{"formula": "3C-SiC:Mn (F-43m, [Mn] = 1.5×10²¹ cm⁻³, 3.12% of C sites)", "case": "neutral dopant superlattice, lattice fixed at the undoped r2SCAN value, C_s site, without SOC", "xc": "DFT (r2SCAN)", "remark": "not checked against measurements; another form is close in energy, and other methods may prefer it; the valence band edge is ill-defined", "calculated mean energy of the third-lowest minority-spin impurity band in the gap (above the valence band edge) [eV]": 1.47, "calculated bottom of the third-lowest minority-spin impurity band in the gap (above the valence band edge) [eV]": 1.34, "calculated top of the third-lowest minority-spin impurity band in the gap (above the valence band edge) [eV]": 1.59, "filling of the third-lowest minority-spin impurity band in the gap [%]": 100, "share on Mn of the third-lowest minority-spin impurity band in the gap [%]": 66, "share on Mn's neighbors of the third-lowest minority-spin impurity band in the gap [%]": 8.0}